formula, symmetry, system, functional, remark, highest zone-center phonon frequency [cm-1]
Ge2STe3, Cm, -0.8% biaxial strain in the (001) plane, rVV10, without LO-TO splitting, 341